First-principles data

- CdTe (cadmium telluride), +1% uniaxial strain along [111], other dimensions held: PBE+D3(BJ) strain energy Es 0.705 meV/atom, uniaxial stress (tension positive) 0.638 GPa
- Ti2CO2 [I-4m2], +1% uniaxial strain along [100]: PET-MAD-S 1.6 (machine-learned potential) strain energy Es 0.695 meV/atom, uniaxial stress (tension positive) 1.760 GPa
- hexagonal GeSi₄C₇ [P6̄, hexagonal], +2.25% shear strain between [11-20] and [1-100]: PBE+D3(BJ) strain energy Es 3.715 meV/atom, τ 4.098 GPa
- α-silicon nitride, -3% biaxial strain in the (0001) plane: PBEsol (remark: doubtful) strain energy Es 29.41 meV/atom
- MgS [P3m1], -1% biaxial strain in the (0001) plane: r²SCAN strain energy Es 1.571 meV/atom, average in-plane stress (tensile positive) -1.119 GPa
- monoclinic CuZn₃O₄ [C2/m, monoclinic], -0.5% biaxial strain in the (001) plane: PET-OMat-S (machine-learned potential) strain energy Es 0.461 meV/atom, average in-plane stress (tensile positive) -1.440 GPa
- trigonal ordered Ga₀.₅Al₀.₅N [P3m1, trigonal], -2% biaxial strain in the (0001) plane: PBE+D3 strain energy Es 12.80 meV/atom, average in-plane stress (tensile positive) -9.467 GPa
- cubic Ti₂Ni [Fd3̄m, cubic], -2.4% uniaxial strain along [001]: PET-MAD-S 1.6 (machine-learned potential) strain energy Es 2.200 meV/atom, uniaxial stress (tension positive) -1.810 GPa
- wurtzite indium antimonide, -0.8% uniaxial strain along [1-100]: PBE strain energy Es 0.496 meV/atom, uniaxial stress (tension positive) -0.408 GPa
- CdHgSTe [Pmm2], +1% biaxial strain in the (001) plane: PBE strain energy Es 0.706 meV/atom, average in-plane stress (tensile positive) 0.396 GPa
- 3C-silicon carbide, +1.5% biaxial strain in the (001) plane, other dimensions held: EDIP (force field) strain energy Es 7.732 meV/atom, average in-plane stress (tensile positive) 7.795 GPa
- orthorhombic SrAg₂Hg [Cmcm, orthorhombic], +3.6% uniaxial strain along [001], other dimensions held: CHGNet 0.3.0 (machine-learned potential) strain energy Es 4.241 meV/atom, uniaxial stress (tension positive) 1.454 GPa
- monoclinic In₂GeSiO₇ [Cm, monoclinic], +4.5% shear strain between [001] and [010]: MACE-MPA-0 (machine-learned potential) strain energy Es 5.666 meV/atom, τ 3.111 GPa
- zinc-blende mercury selenide [F4̄3m, cubic], +1.5% biaxial strain in the (001) plane: Stillinger-Weber (force field) strain energy Es 2.395 meV/atom, average in-plane stress (tensile positive) 0.899 GPa
- tetragonal LiSbSe₂ [I4₁/amd, tetragonal], +1.5% biaxial strain in the (100) plane, other dimensions held: PBE strain energy Es 3.398 meV/atom, average in-plane stress (tensile positive) 1.460 GPa
- monoclinic InP₃O₉ (indium metaphosphate) [Cc, monoclinic], -1.5% biaxial strain in the (001) plane, other dimensions held: r²SCAN strain energy Es 3.553 meV/atom, average in-plane stress (tensile positive) -2.345 GPa